We ran DFT (r2SCAN) on the (10-14) surface of CaHfN2 [R-3m] (remark: on (10−14), with the saddle 0.27 eV below the gas) and found that its barrier to splitting gaseous NH3 in r2SCAN is 0.00 eV.
We ran DFT (r2SCAN) on the tetragonal Sc-Cu-Al compound ScCu<sub>14</sub>Al(101) surface [#123] (remark: on the ScCu7 side of (101), with the saddle 0.27 eV below the gas) and found that its barrier to splitting gaseous NH3 in r2SCAN is 0.00 eV.
We ran DFT (r2SCAN) on the rhombohedral Y<sub>2</sub>Hf<sub>3</sub>CN<sub>4</sub>(10-110) surface [#166] (remark: on (1 0 −1 10), with the saddle 0.25 eV below the gas) and found that its barrier to splitting gaseous NH3 in r2SCAN is 0.00 eV.
When the monoclinic HfNb<sub>8</sub>WC<sub>8</sub>H<sub>2</sub>(010) surface [#8] is calculated with DFT (r2SCAN) (remark: on (010), N next to Hf, H to C and Hf), the barrier to splitting gaseous NH3 in r2SCAN is 0.17 eV, the barrier to splitting adsorbed NH3 in r2SCAN is 1.24 eV and the transition-state energy for splitting NH3 in r2SCAN is 0.17 eV.
We ran DFT (r2SCAN) on the monoclinic Nd<sub>4</sub>SmTbTa<sub>2</sub>N<sub>8</sub>(100) surface [#12] (remark: on (100), with the saddle 0.04 eV below the gas) and found that its barrier to splitting gaseous NH3 in r2SCAN is 0.00 eV.
We ran DFT (r2SCAN) on the orthorhombic chromium nickel silicide CrNi<sub>14</sub>Si(011) surface [#47] (remark: on the CrNi7 side of (011), with the saddle 0.18 eV below the gas) and found that its barrier to splitting gaseous NH3 in r2SCAN is 0.00 eV.
We ran DFT (r2SCAN) on the (021) surface of UZr3C4 [Cmmm] (remark: on (021), with the saddle 0.16 eV below the gas) and found that its barrier to splitting gaseous NH3 in r2SCAN is 0.00 eV.
We ran DFT (r2SCAN) on the cubic Sr-Hg-Ga compound Sr<sub>2</sub>HgGa(110) surface [#225] (remark: on (110), N next to Sr, H to Ga and Sr) and found that its barrier to splitting gaseous NH3 in r2SCAN is 0.23 eV, its barrier to splitting adsorbed NH3 in r2SCAN is 0.92 eV, its transition-state energy for splitting NH3 in r2SCAN is 0.23 eV and its energy of NH3's fragments side by side in r2SCAN is -1.11 eV.